compound  symmetry  case  method  formation energy [eV/atom]  observed
cobalt nickel silicide CoNiSi4  P4/mmm, tetragonal  -  r2SCAN  -0.43  -
potassium zinc phosphide KZnP  P63/mmc, hexagonal  -  r2SCAN  -0.59  -
hafnium tantalum aluminum carbide HfTa3Al2C2  P3m1, trigonal  -  PET-OMat-S (machine-learned potential)  -0.60  -
InGaAlSb3  Imm2  -  PBEsol  -0.09  -
CsK3F4  Pm-3m  -  PBEsol  -2.67  -
hafnium niobium carbide HfNbC2  P4/mmm, tetragonal  1/1 superlattice  PBEsol  -0.82  -
MgTe  Fm-3m  -  PBEsol  -0.83  MgTe (phase not stated): formation enthalpy = -50 kcal/mol (298 K)
tantalum niobium carbide TaNbC2  P-6m2, hexagonal  -  PBEsol  -0.45  -